First-principles data

| Compound | Symmetry | Case | Functional | Trap level E$_t$ − E$_v$ (-1/-2) [eV] | Trap depth E$_c$ − E$_t$ (-1/-2) [eV] |
|---|---|---|---|---|---|
| diamond cubic Si | Fd-3m | Be on Si's site, net spin 1 μB at charge -1 and 0 μB at charge -2 | HSE06 | 0.40 | 0.74 |